formula	system	theory	harmonic wavenumber for a supercell of 64 lattice sites with single-k-point sampling [1/cm]
Si	B_Si–Al_Si pair, charge -1, C3v symmetry, local vibrational mode: the only one, 2-fold degenerate	PBEsol at r2SCAN's lattice	641